{"formula": "bare Cu(111)", "case": "reaction Ru(dmpd)2 → Ru(dmpd)* + dmpd* (Ru(dmpd)2 = bis(2,4-dimethylpentadienyl)ruthenium) at a full inhibitor layer of aniline (bound by aniline → C6H6N* + ½ H2; 5.4 per nm²), 1.48 nm² cell, gas at 10 Pa", "xc": "transition-state theory on r2SCAN+rVV10", "remark": "not checked against measurements; a surface atom is drawn up, over an unknown barrier; from a constrained structure, not a true saddle; the final products' energy is unknown; with estimated vibrations", "log10 of the net rate per site in s⁻¹ at 150 °C, for this reaction in the absence of competing ones": -36.2, "log10 of the net rate per site in s⁻¹ at 250 °C, for this reaction in the absence of competing ones": -29.4, "log10 of the net rate per site in s⁻¹ at 350 °C, for this reaction in the absence of competing ones": -24.8}
{"formula": "amorphous Si3N4 with F and NH surface densities of 4.3 and 4.3 nm⁻², respectively", "case": "reaction N-H* + Mo(PhEt)2 → N-Mo(PhEt)(PhEt·H)* (Mo(PhEt)2 = bis(ethylbenzene)molybdenum), 1.16 nm² slab cell, gas phase at 10 Pa", "xc": "transition-state theory on HSE06-D3(BJ)//r2SCAN+rVV10", "remark": "r2SCAN+rVV10 missed its lab check on sticking probabilities; a lower path may exist; a structure isn't fully relaxed; crowded by its periodic images; its edge-sharing tetrahedra may be unusually reactive; one patch of a glass that a learned potential made; the product can fall back, so it assumes a further step that takes 1 s; the slab has a lower form; with estimated vibrations", "log10 of the net rate per site in s⁻¹ at 150 °C, for this reaction in the absence of competing ones": -19.4, "log10 of the net rate per site in s⁻¹ at 250 °C, for this reaction in the absence of competing ones": -18.8, "log10 of the net rate per site in s⁻¹ at 350 °C, for this reaction in the absence of competing ones": -18.3, "log10 of the net rate per site in s⁻¹ at 450 °C, for this reaction in the absence of competing ones": -18.0}
{"formula": "amorphous HfO2 surface with an OH density of 6.7 nm⁻²", "case": "reaction MoCl5 → MoCl4* + Cl* at a full inhibitor layer of bis(dimethylamino)dimethylsilane (bound by SiMe2(NMe2)2 + H* → SiC4H12N* + C2H7N; 1.7 per nm²), less one molecule per cell,, 1.19 nm² slab cell, gas phase at 10 Pa", "xc": "transition-state theory on optB88-vdW//r2SCAN+rVV10", "remark": "not checked against measurements; from a constrained structure, not a true saddle; in the adsorbed product the ligand only bridges to the surface; its electronic state is in doubt; no saddle was found; one patch of a glass that a learned potential made; the product can fall back, so it assumes a further step that takes 1 s; with estimated vibrations", "log10 of the net rate per site in s⁻¹ at 250 °C, for this reaction in the absence of competing ones": 4.1, "log10 of the net rate per site in s⁻¹ at 400 °C, for this reaction in the absence of competing ones": 1.0, "log10 of the net rate per site in s⁻¹ at 550 °C, for this reaction in the absence of competing ones": -1.7}
{"formula": "a-WO3 surface (4.1 OH nm⁻²) representing the native oxide of tungsten", "case": "reaction Mo(MeCp)(CO)2(NO) → Mo(MeCp)(CO)(NO)* + CO (Mo(MeCp)(CO)2(NO) = dicarbonyl(methylcyclopentadienyl)(nitrosyl)molybdenum), 1.46 nm² slab cell, gas phase at 10 Pa", "xc": "transition-state theory on optB88-vdW//r2SCAN+rVV10", "remark": "r2SCAN+rVV10 missed its lab check on sticking probabilities; a lower path may exist; one patch of a glass that a learned potential made; with estimated vibrations", "log10 of the net rate per site in s⁻¹ at 150 °C, for this reaction in the absence of competing ones": -5.4, "log10 of the net rate per site in s⁻¹ at 250 °C, for this reaction in the absence of competing ones": -4.6, "log10 of the net rate per site in s⁻¹ at 350 °C, for this reaction in the absence of competing ones": -4.1, "log10 of the net rate per site in s⁻¹ at 450 °C, for this reaction in the absence of competing ones": -3.7}
{"formula": "amorphous Al2O3 surface with an OH density of 7.2 nm⁻²", "case": "reaction O-[C4H11Si]* + MoO2Cl2 → O-MoOCl2(O[C4H11Si])* at a full inhibitor layer of butylsilane (bound by SiH3(nBu) + H* → SiC4H11* + H2; 2.7 per nm²), 1.11 nm² slab cell, gas phase at 10 Pa", "xc": "transition-state theory on ωB97M-V//r2SCAN+rVV10", "remark": "not checked against measurements; from a constrained structure, not a true saddle; one patch of a glass that a learned potential made; the product can fall back, so it assumes a further step that takes 1 s; the slab has a lower form; with estimated vibrations", "log10 of the net rate per site in s⁻¹ at 250 °C, for this reaction in the absence of competing ones": -4.4, "log10 of the net rate per site in s⁻¹ at 400 °C, for this reaction in the absence of competing ones": -6.6, "log10 of the net rate per site in s⁻¹ at 550 °C, for this reaction in the absence of competing ones": -8.0}
{"formula": "Si(100)-(2×1), with one H on each dimer atom", "case": "reaction Si-H* + Hf(OiPr)4 → Si-OiPr* + HfH(OiPr)3 (Hf(OiPr)4 = tetraisopropoxohafnium), 2.36 nm² cell, gas at 10 Pa", "xc": "transition-state theory on ωB97M-V//r2SCAN+rVV10", "remark": "r2SCAN+rVV10 missed its lab check on sticking probabilities", "log10 of the net rate per site in s⁻¹ at 150 °C, for this reaction in the absence of competing ones": -5.4, "log10 of the net rate per site in s⁻¹ at 250 °C, for this reaction in the absence of competing ones": -5.1, "log10 of the net rate per site in s⁻¹ at 350 °C, for this reaction in the absence of competing ones": -4.9, "log10 of the net rate per site in s⁻¹ at 450 °C, for this reaction in the absence of competing ones": -4.7}
{"formula": "amorphous SiO2 with 4.1 OH per nm², carrying the product of O-H* + Ru(acac)2(CO)2 → O-Ru(acac)(CO)2* + Hacac", "case": "reaction Ru(acac)(CO)2* + H2 → RuH(CO)2* + Hacac, 1.45 nm² cell, gas at 10 Pa", "xc": "transition-state theory on ωB97M-V//r2SCAN+rVV10", "remark": "not checked against measurements; one patch of a glass that a learned potential made; the precursor's own reaction is doubtful; the slab has a lower form", "log10 of the net rate per site in s⁻¹ at 150 °C, for this reaction in the absence of competing ones": -1.2, "log10 of the net rate per site in s⁻¹ at 250 °C, for this reaction in the absence of competing ones": -0.4, "log10 of the net rate per site in s⁻¹ at 350 °C, for this reaction in the absence of competing ones": 0.0, "log10 of the net rate per site in s⁻¹ at 450 °C, for this reaction in the absence of competing ones": 0.3}
{"formula": "TiN (100), bare", "case": "reaction [C6H6N]* + Si2Cl6 → Cl* + [C6H6N]Si(SiCl3)Cl2 at a full inhibitor layer of aniline (bound by aniline → C6H6N* + ½ H2; 4.5 per nm²), 1.78 nm² slab cell, gas phase at 10 Pa", "xc": "transition-state theory on rev-vdW-DF2//r2SCAN+rVV10", "remark": "not checked against measurements; a higher saddle may lie on the way; its electronic state is in doubt; other bonds change too; with estimated vibrations", "log10 of the net rate per site in s⁻¹ at 250 °C, for this reaction in the absence of competing ones": -24.8, "log10 of the net rate per site in s⁻¹ at 400 °C, for this reaction in the absence of competing ones": -19.6, "log10 of the net rate per site in s⁻¹ at 550 °C, for this reaction in the absence of competing ones": -16.2}
{"formula": "TiC (100), bare", "case": "reaction Ru(EtCp)2 → C14H17Ru* + H* (by C-H scission; Ru(EtCp)2 = bis(ethylcyclopentadienyl)ruthenium) at a full inhibitor layer of butanethiol (bound by BuSH → C4H9S* + H*; 2.5 per nm²), less one molecule per cell,, 1.21 nm² slab cell, gas phase at 10 Pa", "xc": "transition-state theory on rev-vdW-DF2//r2SCAN+rVV10", "remark": "not checked against measurements; an unconfirmed saddle; the product can fall back, so it assumes a further step that takes 1 s; with estimated vibrations", "log10 of the net rate per site in s⁻¹ at 150 °C, for this reaction in the absence of competing ones": -14.9, "log10 of the net rate per site in s⁻¹ at 250 °C, for this reaction in the absence of competing ones": -14.7, "log10 of the net rate per site in s⁻¹ at 350 °C, for this reaction in the absence of competing ones": -14.6}
{"formula": "Si0.5Ge0.5(100)-(2×1), with one H on each dimer atom", "case": "reaction MoCl5 → MoCl4* + Cl* (opening one of the surface's Si-Ge bonds), 1.22 nm² cell, gas at 10 Pa", "xc": "transition-state theory on HSE06-D3(BJ)//r2SCAN+rVV10", "remark": "r2SCAN+rVV10 missed its lab check on sticking probabilities; a higher saddle may lie on the way; its electronic state is in doubt; one random arrangement of the alloy; other bonds change too; the product can fall back, so it assumes a further step that takes 1 s; with estimated vibrations", "log10 of the net rate per site in s⁻¹ at 150 °C, for this reaction in the absence of competing ones": 2.9, "log10 of the net rate per site in s⁻¹ at 250 °C, for this reaction in the absence of competing ones": 2.3, "log10 of the net rate per site in s⁻¹ at 350 °C, for this reaction in the absence of competing ones": 1.2, "log10 of the net rate per site in s⁻¹ at 450 °C, for this reaction in the absence of competing ones": -0.8}
{"formula": "hydroxylated monoclinic ZrO2(-111), with 4.5 bridging OH per nm², carrying the product of O-H* + Ru(cymene)(chd) → O-Ru(cymene)(chd·H)*", "case": "reaction Ru(cymene)(chd·H)* + H2 → RuH(cymene)(chd·H)* + H* (with that H on an atom that held the fragment), 1.33 nm² slab cell, gas phase at 10 Pa", "xc": "transition-state theory on HSE06-D3(BJ)//r2SCAN+rVV10", "remark": "not checked against measurements; a lower path may exist; the product can fall back, so it assumes a further step that takes 1 s; with estimated vibrations", "log10 of the net rate per site in s⁻¹ at 150 °C, for this reaction in the absence of competing ones": -7.7, "log10 of the net rate per site in s⁻¹ at 250 °C, for this reaction in the absence of competing ones": -8.3, "log10 of the net rate per site in s⁻¹ at 350 °C, for this reaction in the absence of competing ones": -8.7, "log10 of the net rate per site in s⁻¹ at 450 °C, for this reaction in the absence of competing ones": -9.0}
{"formula": "amorphous Ta2O5 surface with an OH density of 4.7 nm⁻² and chemisorbed O-MoH(C5H5)2* formed when MoCp2H2 reacts at O-H* and releases H2", "case": "reaction MoH(C5H5)2* + H2 → MoH2(C5H5)* + CpH, 1.27 nm² slab cell, gas phase at 10 Pa", "xc": "transition-state theory on ωB97M-V//r2SCAN+rVV10", "remark": "not checked against measurements; one patch of a glass that a learned potential made; the precursor's own reaction is doubtful; the slab has a lower form", "log10 of the net rate per site in s⁻¹ at 150 °C, for this reaction in the absence of competing ones": -25.3, "log10 of the net rate per site in s⁻¹ at 250 °C, for this reaction in the absence of competing ones": -20.0, "log10 of the net rate per site in s⁻¹ at 350 °C, for this reaction in the absence of competing ones": -16.3, "log10 of the net rate per site in s⁻¹ at 450 °C, for this reaction in the absence of competing ones": -13.7}
{"formula": "disordered RuO2 layer on Ru(0001), with 3.8 OH per nm² (a model of ruthenium's native oxide)", "case": "reaction AlMe2(OiPr) → AlMe(OiPr)* + Me* (AlMe2(OiPr) = isopropoxodimethylaluminium), 1.57 nm² cell, gas at 10 Pa", "xc": "transition-state theory on rev-vdW-DF2//r2SCAN+rVV10", "remark": "this method missed its lab check on sticking probabilities; a higher saddle may lie on the way; a lower, reacted state exists; a structure isn't fully relaxed; its electronic state is in doubt; one patch of a glass that a learned potential made; the adsorbed molecule has a nearly broken bond; the product can fall back, so it assumes a further step that takes 1 s; the reference surface relaxed to a lower form", "log10 of the net rate per site in s⁻¹ at 150 °C, for this reaction in the absence of competing ones": 4.3, "log10 of the net rate per site in s⁻¹ at 250 °C, for this reaction in the absence of competing ones": 3.8, "log10 of the net rate per site in s⁻¹ at 350 °C, for this reaction in the absence of competing ones": 3.3, "log10 of the net rate per site in s⁻¹ at 450 °C, for this reaction in the absence of competing ones": 2.9}
{"formula": "Ru(0001), with a quarter layer of O in hcp hollows (2×2)", "case": "reaction [C6H6N]H* + Ru(EtCp)2 → [C6H6N]Ru(EtCp)* + EtCpH (Ru(EtCp)2 = bis(ethylcyclopentadienyl)ruthenium) at a full inhibitor layer of aniline (bound by aniline → C6H6N* + ½ H2; 4.0 per nm²), 1.76 nm² cell, gas at 10 Pa", "xc": "transition-state theory on optB88-vdW//r2SCAN+rVV10", "remark": "not checked against measurements; from a constrained structure, not a true saddle; the final products' energy is unknown; with estimated vibrations", "log10 of the net rate per site in s⁻¹ at 150 °C, for this reaction in the absence of competing ones": -52.7, "log10 of the net rate per site in s⁻¹ at 250 °C, for this reaction in the absence of competing ones": -42.7, "log10 of the net rate per site in s⁻¹ at 350 °C, for this reaction in the absence of competing ones": -35.9}
{"formula": "clean (110) facet of W", "case": "reaction HfCp(NMe2)3 → C11H22HfN3* + H* (by C-H scission; HfCp(NMe2)3 = (cyclopentadienyl)tris(dimethylamido)hafnium) at a full inhibitor layer of butyltrihydroxysilane (bound by Si(nBu)(OH)3 → SiC4H11O3* + ½ H2; 5.4 per nm²), 1.48 nm² slab cell, gas phase at 10 Pa", "xc": "transition-state theory on optB88-vdW//r2SCAN+rVV10", "remark": "not checked against measurements; a surface atom is drawn up, over an unknown barrier; from a constrained structure, not a true saddle; its electronic state is in doubt; the final products' energy is unknown; with estimated vibrations", "log10 of the net rate per site in s⁻¹ at 150 °C, for this reaction in the absence of competing ones": -113.5, "log10 of the net rate per site in s⁻¹ at 250 °C, for this reaction in the absence of competing ones": -93.2, "log10 of the net rate per site in s⁻¹ at 350 °C, for this reaction in the absence of competing ones": -79.3}
{"formula": "H/Ge(100)-(2×1) at one H per dimer atom", "case": "reaction Ge-H* + MoCl5 → Ge-Cl* + MoHCl4, 1.28 nm² slab cell, gas phase at 10 Pa", "xc": "transition-state theory on HSE06-D3(BJ)//r2SCAN+rVV10", "remark": "r2SCAN+rVV10 missed its lab check on sticking probabilities; a lower path may exist; an electron probably moves on adsorption; its electronic state is in doubt; with estimated vibrations", "log10 of the net rate per site in s⁻¹ at 150 °C, for this reaction in the absence of competing ones": 4.1, "log10 of the net rate per site in s⁻¹ at 250 °C, for this reaction in the absence of competing ones": 3.7, "log10 of the net rate per site in s⁻¹ at 350 °C, for this reaction in the absence of competing ones": 3.1, "log10 of the net rate per site in s⁻¹ at 450 °C, for this reaction in the absence of competing ones": 2.6}
{"formula": "clean (110) facet of Mo", "case": "reaction Ru(cymene)(chd) → Ru(cymene)* + chd* (Ru(cymene)(chd) = (1,3-cyclohexadiene)(p-cymene)ruthenium), 1.12 nm² slab cell, gas phase at 10 Pa", "xc": "transition-state theory on rev-vdW-DF2//r2SCAN+rVV10", "remark": "this method missed its lab check on sticking probabilities; a higher saddle may lie on the way; crowded by its periodic images; the adsorbed molecule has a nearly broken bond; the product can fall back, so it assumes a further step that takes 1 s; with estimated vibrations", "log10 of the net rate per site in s⁻¹ at 150 °C, for this reaction in the absence of competing ones": -9.8, "log10 of the net rate per site in s⁻¹ at 250 °C, for this reaction in the absence of competing ones": -6.5, "log10 of the net rate per site in s⁻¹ at 350 °C, for this reaction in the absence of competing ones": -5.4, "log10 of the net rate per site in s⁻¹ at 450 °C, for this reaction in the absence of competing ones": -4.7}
{"formula": "OH-terminated a-MoO3 (4.1 OH/nm²) as a model for molybdenum native oxide", "case": "reaction C2H3O2* + H2 → AcOH + H* at a full inhibitor layer of acetic acid (bound by AcOH + OH* → C2H3O2* + H2O; 4.1 per nm²), 1.46 nm² slab cell, gas phase at 10 Pa", "xc": "transition-state theory on HSE06-D3(BJ)//r2SCAN+rVV10", "remark": "r2SCAN+rVV10 missed its lab check on layers' densities and losses; an upper limit; from a constrained structure, not a true saddle; one patch of a glass that a learned potential made; the loss may only thin the layer; the reference surface relaxed to a lower form; with estimated vibrations", "log10 of the net rate per site in s⁻¹ at 150 °C, for this reaction in the absence of competing ones": -8.4, "log10 of the net rate per site in s⁻¹ at 250 °C, for this reaction in the absence of competing ones": -6.0, "log10 of the net rate per site in s⁻¹ at 350 °C, for this reaction in the absence of competing ones": -4.4, "log10 of the net rate per site in s⁻¹ at 450 °C, for this reaction in the absence of competing ones": -3.2}
{"formula": "W-terminated WC(0001), bare", "case": "reaction Hf(NMe2)4 → C8H23HfN4* + H* (by C-H scission; Hf(NMe2)4 = tetrakis(dimethylamido)hafnium) at a full inhibitor layer of aniline (bound by aniline → C6H6N* + ½ H2; 3.4 per nm²), 0.88 nm² slab cell, gas phase at 10 Pa", "xc": "transition-state theory on r2SCAN+rVV10", "remark": "not checked against measurements; crowded by its periodic images; from a constrained structure, not a true saddle; the final products' energy is unknown; the layer has a lower form; with estimated vibrations", "log10 of the net rate per site in s⁻¹ at 150 °C, for this reaction in the absence of competing ones": -20.2, "log10 of the net rate per site in s⁻¹ at 250 °C, for this reaction in the absence of competing ones": -17.7, "log10 of the net rate per site in s⁻¹ at 350 °C, for this reaction in the absence of competing ones": -15.9}
{"formula": "clean (111) facet of Pt", "case": "reaction [C4H9O3P]H* + MoCl5 → [C4H9O3P]MoCl4* + HCl at a full inhibitor layer of butylphosphonic acid (bound by BuPO3H2 → PC4H10O3* + ½ H2; 4.8 per nm²), 1.67 nm² slab cell, gas phase at 10 Pa", "xc": "transition-state theory on rev-vdW-DF2//r2SCAN+rVV10", "remark": "not checked against measurements; a chelated product may be lower; from a constrained structure, not a true saddle; the products lie above the transition state; with estimated vibrations", "log10 of the net rate per site in s⁻¹ at 250 °C, for this reaction in the absence of competing ones": -3.3, "log10 of the net rate per site in s⁻¹ at 400 °C, for this reaction in the absence of competing ones": -2.3, "log10 of the net rate per site in s⁻¹ at 550 °C, for this reaction in the absence of competing ones": -1.6}
{"formula": "La2O3(0001) (hexagonal, hydroxylated, 10.0 OH/nm²)", "case": "reaction C4H9S* + H* → BuSH at a full inhibitor layer of butanethiol (bound by BuSH + OH* → C4H9S* + H2O; 5.8 per nm²), surface cell area 1.20 nm²", "xc": "transition-state theory on rev-vdW-DF2//r2SCAN+rVV10", "remark": "r2SCAN+rVV10 missed its lab check on layers' densities and losses; the loss may only thin the layer; the slab has a lower form; the surface has many forms, and lower ones may exist", "log10 of the net rate per site in s⁻¹ at 150 °C, for this reaction in the absence of competing ones": 5.1, "log10 of the net rate per site in s⁻¹ at 250 °C, for this reaction in the absence of competing ones": 7.2, "log10 of the net rate per site in s⁻¹ at 350 °C, for this reaction in the absence of competing ones": 8.3, "log10 of the net rate per site in s⁻¹ at 450 °C, for this reaction in the absence of competing ones": 8.9}
{"formula": "amorphous InGaZnO4 with 6.9 OH per nm²", "case": "reaction [C6H6N]* + Ru(tmm)(CO)3 → [C6H6N]Ru(tmm)(CO)2* + CO (Ru(tmm)(CO)3 = tricarbonyl(trimethylenemethane)ruthenium) at a full inhibitor layer of aniline (bound by aniline + OH* → C6H6N* + H2O; 4.3 per nm²), 1.16 nm² cell, gas at 10 Pa", "xc": "transition-state theory on optB88-vdW//r2SCAN+rVV10", "remark": "not checked against measurements; from a constrained structure, not a true saddle; one patch of a glass that a learned potential made; the final products' energy is unknown; the slab has a lower form; with estimated vibrations", "log10 of the net rate per site in s⁻¹ at 150 °C, for this reaction in the absence of competing ones": -39.2, "log10 of the net rate per site in s⁻¹ at 250 °C, for this reaction in the absence of competing ones": -31.8, "log10 of the net rate per site in s⁻¹ at 350 °C, for this reaction in the absence of competing ones": -26.8}
{"formula": "clean TiSi2(001) with the C54 structure", "case": "reaction C4H10O3P* + H2O → BuPO3H2 + OH* at a full inhibitor layer of butylphosphonic acid (bound by BuPO3H2 → PC4H10O3* + H*; 3.8 per nm²), 1.57 nm² slab cell, gas phase at 10 Pa", "xc": "transition-state theory on r2SCAN+rVV10", "remark": "this method missed its lab check on layers' densities and losses; includes a rearrangement of the surface; the loss may only thin the layer; the saddle may be that of another motion; the slab has a lower form", "log10 of the net rate per site in s⁻¹ at 150 °C, for this reaction in the absence of competing ones": -24.8, "log10 of the net rate per site in s⁻¹ at 250 °C, for this reaction in the absence of competing ones": -18.3, "log10 of the net rate per site in s⁻¹ at 350 °C, for this reaction in the absence of competing ones": -14.0, "log10 of the net rate per site in s⁻¹ at 450 °C, for this reaction in the absence of competing ones": -10.8}